Computed values

crystal, functional, remark, E_segr vs the solute in its ground-state site in bulk Ru (<0 = bound) [eV]
Cu diffusion along the (21-31) twin boundary in hcp Ru, r²SCAN, this method missed its lab check, -0.70